B2 TiIr | r2SCAN | real relative permittivity (n² − k²) at 633 nm: 12 | dielectric loss factor ε″ at 633 nm wavelength: 16
tetragonal TbFe2Ge2 (I4/mmm) | r2SCAN | real relative permittivity (n² − k²) at 633 nm: -0.76 | dielectric loss factor ε″ at 633 nm wavelength: 16
orthorhombic Zn9In3Ga2 (Immm) | r2SCAN | real relative permittivity (n² − k²) at 633 nm: -41 | dielectric loss factor ε″ at 633 nm wavelength: 18
trigonal ZrTaC (P3m1) | r2SCAN | real relative permittivity (n² − k²) at 633 nm: 6.5 | dielectric loss factor ε″ at 633 nm wavelength: 18
La2ZnSi3 (Fmmm) | r2SCAN | real relative permittivity (n² − k²) at 633 nm: 0.74 | dielectric loss factor ε″ at 633 nm wavelength: 13
monoclinic Sr2Os3B5 (C2) | r2SCAN | real relative permittivity (n² − k²) at 633 nm: 8.6 | dielectric loss factor ε″ at 633 nm wavelength: 12
orthorhombic Pt5Cu (Cmmm) | r2SCAN | real relative permittivity (n² − k²) at 633 nm: -22 | dielectric loss factor ε″ at 633 nm wavelength: 24
cubic MgZrPdAu (F-43m) | r2SCAN | real relative permittivity (n² − k²) at 633 nm: -2.5 | dielectric loss factor ε″ at 633 nm wavelength: 9.5
BaSrMgGa (F-43m) | r2SCAN | real relative permittivity (n² − k²) at 633 nm: -5.9 | dielectric loss factor ε″ at 633 nm wavelength: 19
cubic Li2PdIn (F-43m) | r2SCAN | real relative permittivity (n² − k²) at 633 nm: -13 | dielectric loss factor ε″ at 633 nm wavelength: 3.4
rhombohedral CaCu4Ge2 (R-3m) | r2SCAN | real relative permittivity (n² − k²) at 633 nm: -8.1 | dielectric loss factor ε″ at 633 nm wavelength: 13
rhombohedral Cu2Al3 (R-3m) | r2SCAN | real relative permittivity (n² − k²) at 633 nm: -21 | dielectric loss factor ε″ at 633 nm wavelength: 27
tetragonal MnNi6In (P4/mmm) | r2SCAN | real relative permittivity (n² − k²) at 633 nm: -10 | dielectric loss factor ε″ at 633 nm wavelength: 28
orthorhombic Ni3Zn5 (Cmmm) | r2SCAN | real relative permittivity (n² − k²) at 633 nm: -4.8 | dielectric loss factor ε″ at 633 nm wavelength: 11
tetragonal TaNbZn2 (P4/mmm) | r2SCAN | real relative permittivity (n² − k²) at 633 nm: 2.7 | dielectric loss factor ε″ at 633 nm wavelength: 17
Hf3Ru2Cu (P4/mmm) | r2SCAN | real relative permittivity (n² − k²) at 633 nm: 1.4 | dielectric loss factor ε″ at 633 nm wavelength: 20